optB88-vdW//r2SCAN+rVV10 predicts that the reaction [C5H14NSi]* + AlCl3 → Cl* + [C5H14NSi]AlCl2* at a full inhibitor layer of (dimethylamino)trimethylsilane (bound by SiMe3(NMe2) → SiC5H14N* + ½ H2; 1.9 per nm²) on clean Ru(0001) surface (1.57 nm² surface unit cell) (remark: not checked against measurements; from a constrained structure, not a true saddle) has a transition-state energy (relative to the separated reactants) of 0.52 eV and an activation barrier (from the adsorbed state) of 1.99 eV. optB88-vdW//r2SCAN+rVV10 predicts that the reaction MoCl5 → MoCl5* (between the inhibitors) at a full inhibitor layer of butanethiol (bound by BuSH → C4H9S* + ½ H2; 5.9 per nm²), less one molecule per cell, on bare Mo(110) (1.54 nm² cell) (remark: not checked against measurements; the inhibitors move aside, over an unknown barrier; the top may be a constrained point on the way into the layer) has a transition-state energy (relative to the separated reactants) of -1.34 eV. rev-vdW-DF2//r2SCAN+rVV10 predicts that the reaction Ru(PhEt)(Et-chd) → Ru(PhEt)* + Et-chd (Ru(PhEt)(Et-chd) = (1-ethyl-1,4-cyclohexadiene)(ethylbenzene)ruthenium) at a full inhibitor layer of bis(dimethylamino)dimethylsilane (bound by SiMe2(NMe2)2 + H* → SiC4H12N* + C2H7N; 2.1 per nm²) on a-SiO₂ (4.1 OH/nm²) (1.45 nm² surface unit cell) (remark: not checked against measurements; from a constrained structure, not a true saddle; one patch of a glass that a learned potential made; the slab has a lower form; the true top may be higher) has a transition-state energy (relative to the separated reactants) of 2.40 eV, an activation barrier (from the adsorbed state) of 3.19 eV and a shift of the transition-state energy by the inhibitor (inhibited less uninhibited surface, each at its best site) of 1.99 eV. rev-vdW-DF2//r2SCAN+rVV10 predicts that the reaction O-H* + HfCp2Cl2 → O-Hf(C5H5)2Cl* + HCl (HfCp2Cl2 = dichlorobis(cyclopentadienyl)hafnium) at a full inhibitor layer of butanethiol (bound by BuSH + OH* → C4H9S* + H2O; 3.3 per nm²) on amorphous HfO2 with 6.7 OH per nm² (1.19 nm² cell) (remark: not checked against measurements; from a constrained structure, not a true saddle; one patch of a glass that a learned potential made; the products lie above the transition state; the top may be a constrained point on the way into the layer) has a transition-state energy (relative to the separated reactants) of 0.98 eV and a shift of the transition-state energy by the inhibitor (inhibited less uninhibited surface, each at its best site) of 1.32 eV. ωB97M-V//r2SCAN+rVV10 predicts that the reaction [C2H3O2]* + Ru(dmpd)2 → dmpd* + [C2H3O2]Ru(dmpd) (Ru(dmpd)2 = bis(2,4-dimethylpentadienyl)ruthenium) at a full inhibitor layer of acetic acid (bound by AcOH + NH2* → C2H3O2* + NH3; 4.3 per nm²) on a-Si₃N₄ with 4.3 NH₂/nm² and 4.3 NH/nm² (1.16 nm² surface unit cell) (remark: not checked against measurements; from a constrained structure, not a true saddle; its edge-sharing tetrahedra may be unusually reactive; one patch of a glass that a learned potential made; the slab has a lower form) has a transition-state energy (relative to the separated reactants) of 4.66 eV and an activation barrier (from the adsorbed state) of 5.61 eV. optB88-vdW//r2SCAN+rVV10 gives the reaction [C2H6N]* + Ru(EtCp)(dmpd) → dmpd* + [C2H6N]Ru(EtCp) (Ru(EtCp)(dmpd) = (2,4-dimethylpentadienyl)(ethylcyclopentadienyl)ruthenium) at a full inhibitor layer of bis(dimethylamino)dimethylsilane (bound by SiMe2(NMe2)2 → SiC4H12N* + C2H6N*; 1.1 per nm²) on bare TiN(100) (1.78 nm² cell) (remark: not checked against measurements; a higher saddle may lie on the way; a structure isn't fully relaxed; from a constrained structure, not a true saddle; the true top may be higher) a transition-state energy (relative to the separated reactants) of 2.95 eV. r2SCAN+rVV10 gives the reaction HfCp2Cl2 → Hf(C5H5)2Cl* + Cl* (HfCp2Cl2 = dichlorobis(cyclopentadienyl)hafnium) at a full inhibitor layer of aniline (bound by aniline → C6H6N* + ½ H2; 2.0 per nm²), less one molecule per cell, on clean W(110) surface (1.48 nm² surface unit cell) (remark: not checked against measurements) a transition-state energy (relative to the separated reactants) of -1.47 eV, an activation barrier (from the adsorbed state) of 0.25 eV and a reaction energy (from the separated reactants to the adsorbed products) of -2.01 eV. rev-vdW-DF2//r2SCAN+rVV10 gives the reaction PH3 → PH2* + H* on a-Al₂O₃ (7.2 OH/nm²) (1.11 nm² surface unit cell) (remark: r2SCAN+rVV10 missed its lab check on barriers; one patch of a glass that a learned potential made; the slab has a lower form) a transition-state energy (relative to the separated reactants) of 1.80 eV. optB88-vdW//r2SCAN+rVV10 gives the reaction Hf(NMe2)4 → Hf(NMe2)3* + NMe2* (Hf(NMe2)4 = tetrakis(dimethylamido)hafnium) at a full inhibitor layer of butanethiol (bound by BuSH → C4H9S* + ½ H2; 6.1 per nm²) on clean Co(0001) surface (1.47 nm² surface unit cell) (remark: not checked against measurements; a structure isn't fully relaxed; a surface atom is drawn up, over an unknown barrier; an inhibitor lifts off the surface, over an unknown barrier; from a constrained structure, not a true saddle; includes a rearrangement of the surface; the inhibitors move aside, over an unknown barrier) a transition-state energy (relative to the separated reactants) of 3.64 eV and an activation barrier (from the adsorbed state) of 4.33 eV.